Within DFT-r2SCAN, Ba$_2$GdMoO$_6$(20-1) surface [I4/m] is found to have a surface energy per unit area of 0.99 J/m2.
Within DFT-r2SCAN, Cu$_5$Si(11-21) surface [P-62m] is found to have a surface energy per unit area of 1.48 J/m2.
Within DFT-r2SCAN, LaGeSb(131) surface [Cmcm] is found to have a surface energy per unit area of 0.79 J/m2.
Ba$_2$HfS$_4$(100) surface [I4/mmm] was studied in DFT-r2SCAN, where its surface energy per unit area equals 0.55 J/m2.
Tl$_{24}$SrHg$_7$Br$_{40}$(101) surface [I-4m2] was studied in DFT-r2SCAN, where its surface energy per unit area equals 0.11 J/m2.
Within DFT-r2SCAN, Heusler Ni$_2$TiGa(331) surface [Fm-3m] (spin-restricted) is found to have a surface energy per unit area of 2.07 J/m2.
Within r2SCAN+rVV10, Ge$_2$Te$_2$Se(021) surface [Cmc2$_1$] is found to have a surface energy per unit area of 0.33 J/m2.
Within DFT-r2SCAN, the (11-23) surface of Zr2Zn3Al [R-3m] is found to have a surface energy per unit area of 1.75 J/m2.
Within DFT-r2SCAN, Zn$_{16}$Si$_{16}$Sb$_{31}$P(100) surface [C2] (remark: may be polar) is found to have a surface energy per unit area of 0.73 J/m2.
ordered Hg$_{0.5}$Cd$_{0.5}$S(11-20) surface [P3m1] was studied in r2SCAN+rVV10, where its surface energy per unit area equals 0.43 J/m2.
Within DFT-r2SCAN, TiMoB$_2$(013) surface [Amm2] is found to have a surface energy per unit area of 3.60 J/m2.
Zn$_7$BeIn$_8$Al$_8$O$_{32}$(102) surface [Fmm2] was studied in DFT-r2SCAN, where its surface energy per unit area equals 1.36 J/m2.
Within r2SCAN+D4, Ga$_2$S$_3$(0001) surface [R-3m] is found to have a surface energy per unit area of 0.14 J/m2.
The (0001) surface of Hf3Ta2Ge3 [P63/mcm] was studied in DFT-r2SCAN, where its surface energy per unit area equals 2.12 J/m2.
Within DFT-r2SCAN, the (132) surface of KZnInSe3 [Cmcm] is found to have a surface energy per unit area of 0.30 J/m2.
MoIn$_3$Al$_8$Sb$_{12}$(112) surface [P1] was studied in r2SCAN+rVV10, where its surface energy per unit area equals 0.76 J/m2.
Within DFT-r2SCAN, TiIr$_7$(211) surface [Fm-3m] is found to have a surface energy per unit area of 3.04 J/m2.
BaSr$_2$SiO$_5$(111) surface [I4/mcm] was studied in DFT-r2SCAN, where its surface energy per unit area equals 1.11 J/m2.
Within DFT-r2SCAN, W$_2$Mn$_3$Si(10-11) surface [P6$_3$/mmc] is found to have a surface energy per unit area of 2.83 J/m2.
The (111) surface of PrBeN [Cmcm] was studied in DFT-r2SCAN, where its surface energy per unit area equals 0.98 J/m2.
The (20-1) surface of La7MnTa8O8N16 [P1] was studied in DFT-r2SCAN, where its surface energy per unit area equals 1.51 J/m2.
Zr$_{27}$PTe$_{26}$(11-21) surface [P-6m2] was studied in DFT-r2SCAN, where its surface energy per unit area equals 1.22 J/m2.
Ta$_7$Mo$_5$(041) surface [Cmmm] was studied in DFT-r2SCAN, where its surface energy per unit area equals 3.02 J/m2.
Sc$_7$NbV$_8$O$_{32}$(010) surface [C2] was studied in DFT-r2SCAN (remark: may be polar), where its surface energy per unit area equals 0.59 J/m2.